Computed values

PBE+D3 predicts that a tin dopant on a gallium site (Sn_Ga) in Ga₄AsN₃ in P-43m (1 out of 16) has a calculated E_LUMO − E_HOMO of 0.000 eV.
r²SCAN+D3(BJ) predicts that a tellurium dopant on an arsenic site (Te_As) (site 2 of 2) in ordered InP₀.₂₅As₀.₇₅ in Pmm2 (16.7% Te-doped) has a calculated E_LUMO − E_HOMO of 0.000 eV.
PBE gives Ga₄Al₂N₃P₃ in P3m1 a calculated E_LUMO − E_HOMO of 0.000 eV.
PBEsol predicts that a gallium dopant on a tin site (Ga_Sn) in a sheet of SnAsSe₃ (1 out of 6) has a calculated E_LUMO − E_HOMO of 0.000 eV.